TbZrVO6 (space group P21/c, no. 14) | r2SCAN | density: 6.02 g/cm³ | energy above competing phases: 115 meV/atom
K8CaSc6GeS16 (space group P2/m, no. 10) | r2SCANh | density: 2.70 g/cm³ | energy above competing phases: 62 meV/atom
Rh2SbTe6 (space group P-31m, no. 162) | r2SCAN | density: 7.40 g/cm³ | energy above competing phases: 37 meV/atom | cohesive energy: 3.32 eV/atom | states at Fermi level: 0.56 per eV per atom
Th2OsH3O2 (space group Immm) | r2SCAN+rVV10 | density: 11.75 g/cm³ | energy above competing phases: 85 meV/atom | cohesive energy: 6.05 eV/atom | states at Fermi level: 0.14 per eV per atom
Rb2SrMn4P4 (space group I4/mmm, no. 139) | r2SCAN+rVV10 | density: 4.16 g/cm³ | energy above competing phases: 16 meV/atom | cohesive energy: 3.68 eV/atom
HfZr2O6 (space group Pbca) | r2SCAN | density: 7.19 g/cm³ | energy above competing phases: 10 meV/atom | cohesive energy: 7.62 eV/atom
Bi4Se5 (space group C2/m, no. 12) | r2SCAN+rVV10 | density: 7.65 g/cm³ | energy above competing phases: 7 meV/atom | cohesive energy: 3.03 eV/atom | states at Fermi level: 0.02 per eV per atom
Cu3SiTe (space group I4/mmm, no. 139) | r2SCAN+rVV10 | density: 6.89 g/cm³ | energy above competing phases: 125 meV/atom | cohesive energy: 3.91 eV/atom | states at Fermi level: 0.32 per eV per atom
Fe10AlB3 (space group Fm-3m, no. 225) | r2SCAN | density: 6.82 g/cm³ | energy above competing phases: 90 meV/atom | cohesive energy: 5.04 eV/atom | states at Fermi level: 0.44 per eV per atom
CsTlGe2Te3 (space group P213, no. 198) | r2SCAN+rVV10 | density: 5.80 g/cm³ | energy above competing phases: 79 meV/atom | cohesive energy: 3.05 eV/atom
Zr9C (space group Cmcm, no. 63) | r2SCAN | density: 6.42 g/cm³ | cohesive energy: 6.06 eV/atom | states at Fermi level: 0.781 per eV per atom
SmCo4B (space group P6/mmm) | r2SCAN | density: 8.78 g/cm³
MnTa3Nb8V4S8 (space group P4mm, no. 99) | r2SCAN+rVV10 | density: 7.65 g/cm³ | cohesive energy: 6.04 eV/atom | states at Fermi level: 0.502 per eV per atom
CsCl-type ruthenium monosilicide | LDA | density: 8.85 g/cm³ | energy above competing phases: -75 meV/atom | states at Fermi level: 0.12 per eV per atom; vs experiment: density = 8.5 g/cm³ (β, B2)
La2NiN2 (space group I4/mmm, no. 139) | r2SCAN | density: 7.11 g/cm³ | energy above competing phases: -27 meV/atom | cohesive energy: 5.67 eV/atom | states at Fermi level: 0.18 per eV per atom
LaZnSiSb (space group P21) | r2SCAN+rVV10 | density: 6.11 g/cm³ | energy above competing phases: 119 meV/atom | cohesive energy: 4.04 eV/atom | states at Fermi level: 0.07 per eV per atom
SrMg3In (space group P63/mmc, no. 194) | r2SCAN | density: 2.95 g/cm³ | energy above competing phases: 178 meV/atom | cohesive energy: 1.94 eV/atom | states at Fermi level: 0.65 per eV per atom
NiBe (space group P213) | r2SCAN | density: 6.25 g/cm³ | energy above competing phases: 170 meV/atom | cohesive energy: 4.52 eV/atom | states at Fermi level: 0.31 per eV per atom; vs experiment: NiBe (B2, Pm-3m): density = 6.25 g/cm³
MgZnMo2N4 (space group P-3m1) | r2SCAN | density: 7.22 g/cm³ | energy above competing phases: 11 meV/atom | cohesive energy: 4.94 eV/atom
Sr3AlWN5 (space group C2/c, no. 15) | r2SCAN | density: 5.51 g/cm³ | energy above competing phases: 40 meV/atom | cohesive energy: 5.32 eV/atom
Ti4CO2 (space group R-3m, no. 166) | r2SCAN+rVV10 | density: 5.10 g/cm³ | energy above competing phases: 80 meV/atom | cohesive energy: 6.68 eV/atom | states at Fermi level: 0.40 per eV per atom
MgGa2GeO6 (space group C2/c, no. 15) | r2SCAN | density: 5.20 g/cm³ | cohesive energy: 5.04 eV/atom
NiFeGaO4 (space group Imma) | r2SCAN+U | density: 5.73 g/cm³ | energy above competing phases: 18 meV/atom
InW2N5 (space group P42/mnm) | r2SCAN | density: 7.80 g/cm³ | energy above competing phases: 381 meV/atom | cohesive energy: 5.28 eV/atom